crystal	system	method	result
fifth intermediate in the aqueous cleavage of the Si-N bond of Si(NH2)3-N(SiH3)2 (a cluster model of silicon nitride) by acid hydrolysis with H3O⁺	3 further explicit waters, etchant at 1 mol/L, associative path; at this point: adduct	ωB97M-V/SMD//B3LYP-D4	Si-N Wiberg bond order (bond to the leaving group) 0.40; intrinsic atomic orbital charge on the central Si 1.72 e; intrinsic atomic orbital charge on the leaving N -1.08 e
first transition state of Si-N bond breaking in the wet etching of SiCN by aqueous OH⁻ (cluster model Si(NH2)3-N(CH3)2)	3 further explicit waters, etchant at 1 mol/L, associative path; at this point: Si-O forms and H transfer	ωB97M-V/SMD//B3LYP-D4	Si-N Wiberg bond order (bond to the leaving group) 0.63; intrinsic atomic orbital charge on the central Si 1.68 e; intrinsic atomic orbital charge on the leaving N -0.66 e; Si-O Wiberg bond order (forming bond) 0.23
first intermediate along the reaction coordinate for breaking the Si-N bond of Si(NH2)3-NHSiH3 (a cluster representing silicon nitride) with H2F3⁻ in aqueous medium	3 further explicit waters, etchant at 1 mol/L, associative path; at this point: adduct	ωB97M-V/SMD//B3LYP-D4	Si-N Wiberg bond order (bond to the leaving group) 0.75; intrinsic atomic orbital charge on the central Si 1.76 e; intrinsic atomic orbital charge on the leaving N -1.19 e; Si-F Wiberg bond order (new bond) 0.46
second intermediate in the aqueous cleavage of the Si-N bond of Si(NH2)3-NH2 (a cluster model of silicon nitride) by water	3 further explicit waters, in pure water, associative path; at this point: adduct	ωB97M-V/SMD//B3LYP-D4	Si-N Wiberg bond order (bond to the leaving group) 0.36; intrinsic atomic orbital charge on the central Si 1.73 e; intrinsic atomic orbital charge on the leaving N -0.77 e; Si-O Wiberg bond order (new bond) 0.57
fifth transition state in the aqueous cleavage of the Si-N bond of Si(NH2)3-NHSiH3 (a cluster model of silicon nitride) by HF with H3PO4	3 further explicit waters, etchant at 1 mol/L, its parts already together, associative path; at this point: H transfer	ωB97M-V/SMD//B3LYP-D4	Si-N Wiberg bond order (bond to the leaving group) 0.57; intrinsic atomic orbital charge on the central Si 1.77 e; intrinsic atomic orbital charge on the leaving N -1.07 e
TS2 for cleavage of the Si–N bond of Si(OH)3–NHSiH3 (silicon nitride cluster model) by aqueous H3PO4	3 further explicit waters, etchant at 1 mol/L, associative path; at this point: Si-N breaks	ωB97M-V/SMD//B3LYP-D4	Si-N Wiberg bond order (bond to the leaving group) 0.16; intrinsic atomic orbital charge on the central Si 1.91 e; intrinsic atomic orbital charge on the leaving N -0.99 e
second intermediate in the aqueous cleavage of the Si-N bond of Si(NH2)-NH at a corner of the cage Si4(NH)6, whose other corners bear H (a cluster model of silicon nitride) by F⁻	3 further explicit waters, etchant at 1 mol/L, associative path; at this point: adduct	ωB97M-V/SMD//B3LYP-D4	Si-N Wiberg bond order (bond to the leaving group) 0.68; intrinsic atomic orbital charge on the central Si 1.75 e; intrinsic atomic orbital charge on the leaving N -1.18 e; Si-F Wiberg bond order (new bond) 0.48
the fifth transition state in the aqueous cleavage of the Si-N bond of Si(NHSiH3)F2-NHSiH3 (a cluster model of silicon nitride) by HF with H3O⁺	3 further explicit waters, etchant at 1 mol/L, its parts already together, associative path; at this point: H transfer	ωB97M-V/SMD//B3LYP-D4	Si-N Wiberg bond order (bond to the leaving group) 0.45; intrinsic atomic orbital charge on the central Si 1.92 e; intrinsic atomic orbital charge on the leaving N -0.93 e